- TaMoSi(10-10) in P-62m, No. 189, 17.9 Å thick film: v2-sregTM N(E) within ~0.2 eV of E_F 0.472 states/eV per atom
- La5PtZn4(110) in P4/mmm, No. 123, 7.8 Å thick film: r²SCAN+SOC N(E) within ~0.2 eV of E_F 0.823 states/eV per atom
- Nb2MoGa2 in P4/mbm, No. 127: optB88-vdW N(E) within ~0.2 eV of E_F 0.377 states/eV per atom
- PaO2 (protactinium dioxide) in Fm-3m, No. 225: optB86b-vdW N(E) within ~0.2 eV of E_F 0.937 states/eV per atom, average v_F 1.894 10⁵ m/s
- Fe2Te in P-3m1, No. 164, 2D sheet, layer count 1: LDA N(E) within ~0.2 eV of E_F 0.815 states/eV per atom, spin polarization near E_F 23.25 %, largest local magnetic moment (spin contribution) 2.030 μB
- Ag9Cu(101) in P4/mmm, No. 123, 11.3 Å thick film: PBEsol+D3(BJ) N(E) within ~0.2 eV of E_F 0.296 states/eV per atom
- Ni2CuAl4(11-20) in R3m, No. 160, 6.9 Å thick film: vdW-DF2 N(E) within ~0.2 eV of E_F 0.539 states/eV per atom
- YPtPdIn, thin (110)-oriented layer, t ≈ 12 Å, outermost In atoms replaced with Al: r2SCAN (remark: doubtful) N(E) within ~0.2 eV of E_F 0.558 states/eV per atom
- BaMgAg(100) in P4/nmm, No. 129, 4.7 Å thick film: HSE06 N(E) within ~0.2 eV of E_F 0.688 states/eV per atom
- Pd4Ni5(100) in I4/mmm, No. 139, 7.8 Å thick film: r2SCAN N(E) within ~0.2 eV of E_F 0.824 states/eV per atom, spin polarization near E_F -66.11 %, largest local magnetic moment (spin contribution) 1.030 μB
- LaCu2P2(100) in P4/nmm, No. 129, 8.4 Å thick film: vdW-DF2 N(E) within ~0.2 eV of E_F 0.231 states/eV per atom
- TiTaSn, thin (001)-oriented layer, t ≈ 7 Å, outermost Sn atoms replaced with Pb: HISS N(E) within ~0.2 eV of E_F 0.501 states/eV per atom